- NH adsorbed on Rh(111) precovered with 7.9 NH per nm², 1.01 nm² cell: rev-vdW-DF2 shortest bond from adsorbate N to surface Rh 1.96 Å, N-H bond length within the adsorbate 1.03 Å